Q: What does optB88-vdW//rev-vdW-DF2 give for the reaction CHC(C)O* → CCO* + CH* on Mo(110) (remark: not checked against measurements)?
A: The surface reaction energy ΔE, each adsorbate in its own cell is -0.80 eV.

Q: What does HSE06 on r2SCAN geometries give for an O atom (bonded to 3 Ga; 2.69 Å from the defect) at interstitial H (charge -1; as a hydroxyl; nearest metals Ga at 2.4 Å, Ga at 2.7 Å, Ga at 2.8 Å, Ga at 2.9 Å and Ga at 3.1 Å) in a-Ga2O3 (remark: such values missed their lab check; a learned potential made the glass; metals trap two of the electrons, and in HSE06 such forms are almost never as stable as charge +1)?
A: The ¹⁷O quadrupolar coupling constant C_Q is 5.10 MHz.

Q: What does scalar-relativistic LDA give for an isolated pair of neutral Lu and Os atoms (lowest electronic state found, relative to the separate atoms) (remark: not checked against measurements)?
A: The interatomic potential at 1 Å is 255.2 eV.

Task: estimate the PBE0-D3(BJ) result for the gas-phase reaction AlMe(NMe2)2 → Al(NMe2)2 + Me (remark: not checked against measurements).
Answer: bond dissociation enthalpy (BDE) at 298 K 339.5 kJ mol⁻¹ and molar reaction entropy Δ_rS_m at 298 K and 1 bar 150 J/(mol K)

Q: What does scalar-relativistic r2SCAN give for an isolated pair of neutral K and Co atoms (lowest electronic state found, the interaction energy over the bare nuclei's repulsion) (remark: not checked against measurements)?
A: The ratio of the interatomic potential to the unscreened nuclear Coulomb repulsion at 0.5 Å is 0.0664, the ratio of the interatomic potential to the unscreened nuclear Coulomb repulsion at 0.6 Å is 0.0430 and the ratio of the interatomic potential to the unscreened nuclear Coulomb repulsion at 0.7 Å is 0.0272.

Q: What does transition-state theory with Eckart tunneling on r2SCAN-D4//ωB97X-D3(BJ) give for the gas-phase silylation Ru(CH3)Cp(CO)2 + SiH4 → Ru(SiH3)(CH3)(CO)2 + CpH (remark: not checked against measurements; part of the path wasn't followed, so the barrier may be higher)?
A: The log₁₀[k∞(100 °C)/(cm³ molec⁻¹ s⁻¹)] is -33.5, the log₁₀[k∞(200 °C)/(cm³ molec⁻¹ s⁻¹)] is -29.1, the log₁₀[k∞(300 °C)/(cm³ molec⁻¹ s⁻¹)] is -26.2 and the log₁₀[k∞(400 °C)/(cm³ molec⁻¹ s⁻¹)] is -24.1.

Q: What does r2SCAN with semicore states give for a Zn atom (bonded to 6 O at 1.98 to 2.43 Å) in amorphous In-Ga-Zn oxide (In:Ga:Zn = 5:1:3) (defect-free, quenched sample 1) (remark: such values missed their lab check; a learned potential made the glass)?
A: The QCC C_Q for Zn-67 is -8.3 MHz.

Q: What does r2SCAN + a Boltzmann size-effect model give for purple plague (AuAl2) (Fm-3m) ((110) top surface, current in that plane and perpendicular to [1-10], single crystal with fully diffuse surfaces) (remark: not checked against measurements; its bulk resistivity comes from a calculation that missed its lab check)?
A: The line resistivity at 295 K (5 nm CD, aspect ratio 1) is 23.3 μΩ cm, the line resistivity at 295 K (10 nm CD, aspect ratio 1) is 15.2 μΩ cm and the line resistivity at 295 K (20 nm CD, aspect ratio 1) is 10.7 μΩ cm.